Simulation summary

DFT (r2SCAN) gives HfBeC [No. 194] an atomic volume of 10.0 Å³ per atom.
DFT (r2SCAN) gives NiGeSe [No. 198] an atomic volume of 16.3 Å³ per atom.
DFT (r2SCAN) gives Y5Sb4Se [I4/m] an atomic volume of 28.8 Å³ per atom.
DFT (r2SCAN) gives Li₄Ni₃Ti₂O₉ [No. 12] an atomic volume of 8.7 Å³ per atom.